Calculated properties

Substitutional Co on the Mg site (Co_Mg) in ordered Mg0.75Cd0.25Te (No. 215) (alloy with an ordered atomic arrangement) was studied in DD-RSH-CAM (remark: this method missed its lab check), where its only stable charge equals 0.00 e.